First-principles data

crystal  space group  system  functional  remark  result
TiPt₅Si  I4/mmm, #139  -  r²SCAN  -  formation energy -0.87 eV/atom
ScInO₃(10-14)  R3c, #161  -  r²SCAN  -  surface energy 1.59 J/m2
Zr₇Sn₁₅TaMoO₄₈(01-1)  P1, #1  -  r²SCAN  -  surface energy 1.21 J/m2
KRh₅P₃  Cmcm, #63  -  r²SCAN  -  magnetic moment 0.00 μB/atom
Ti₁₃W₂O₃₂(001)  C2, #5  -  HSE06, as a correction to r²SCAN+rVV10  a learned potential puts a cut that couldn't be used 0.19 J/m² lower  ionisation energy by HSE06 8.11 eV; electron affinity by HSE06 at the most stable face 4.16 eV
BiCuOS  P4/nmm, #129  -  r²SCAN+D4  -  formation energy -0.80 eV/atom
Tl₂Te  P6₃/mmc, #194  -  r²SCAN  -  bulk modulus 17 GPa
K₂O  R-3m, #166  -  HSE06+D3  -  magnetic moment 0.00 μB/atom
Nb₂₀Co₃Pt₆Al  Pm, #6  -  r²SCAN  -  formation energy -0.40 eV/atom
BaCaLaZnO4F  Fmmm  (101) surface  r²SCAN  may be polar  surface energy 1.44 J/m2
TiSi₁₅C₁₆(10-10)  P3m1, #156  -  r²SCAN  -  adsorption energy of whole CH4 in r2SCAN -0.48 eV
CsTe2O6  R-3m  -  r²SCAN  -  density 5.66 g/cm³; energy above competing phases -98 meV/atom; cohesive energy 3.76 eV/atom